First-principles data

When V2W in Fd-3m is calculated with r²SCAN, the bulk modulus is 249 GPa.
We ran r2SCAN+rVV10 on MgPu2I6 in C2/m and found that its calculated energy gap is 0.17 eV.